DFT results

- KYCdAs₂ (space group Cmc2₁): DFT (PBEsol) heat of formation -0.71 eV atom⁻¹
- Si3GeC2 (space group Cc), (010) surface, 15.1 Å film: rSCAN electron work function 5.07 eV
- Sn₄As₃ (space group R3̄m): DFT-LDA (remark: doubtful) DOS within ~0.2 eV of EF 0.365 states/eV per atom
- In₅GaAs₂PSb₃ (space group Pm): r2SCAN+rVV10 (remark: doubtful: it includes the strain energy of another functional's geometry) In₅GaAs₃Sb₃–In₅GaP₃Sb₃ mixing energy (Pm endmembers as reference) -1.478 meV/atom
- ordered Sb₂Se₁.₅Te₁.₅ (space group P1̄), neutral Te vacancy (VTe) (3-fold site), periodic cell with 30 atoms: PBE+D3(BJ) mean outward NN displacement Δr around the defect -0.155 angstrom, maximum host-atom displacement 0.425 angstrom
- WMoS₂Se₂ (space group Pm), free-standing 2D crystal, number of layers: 2: r2SCAN+D3(BJ) (remark: doubtful) conduction-band effective mass 0.48 m_e
- alpha-quartz SiO₂ (space group P3₂21), (0001) surface plane, thickness t = 9.1 Å: WC (remark: doubtful: it includes the strain energy of another functional's geometry) surface energy per unit area 2.33 J/m2; vs lab value: SiO2 (quartz, P3121): mean surface energy 0.78 J/m² (powder)
- Cs₂HF (space group R3̄m), neutral Cs vacancy (VCs), 28-atom supercell, referenced to the pure elements: DFT (PBEsol) energy of formation 2.87 eV
- skippenite (Bi₂Se₂Te) (space group R3̄m), free-standing 2D crystal, number of layers: 3: PBE+D3(BJ) ionization potential (IP) 5.44 eV
- Ni₃Al₄ (space group C2/m), (001) surface plane, thickness t = 13.7 Å: DFT (PBEsol) (remark: doubtful: it includes the strain energy of another functional's geometry) surface energy per unit area 1.62 J/m2
- ordered Ge₀.₇₅Si₀.₂₅ (space group P3m1), (112̄0) surface plane, H-capped slab of thickness 4.0 Å: MACE-MPA-0 (machine-learned potential) excess energy per unit surface area vs. the bulk and free H₂ molecules 0.197 J/m2
- BaSrTiSnO₆ (space group F4̄3m): DFT (PBE) (remark: doubtful) conduction-band effective mass 2.67 m_e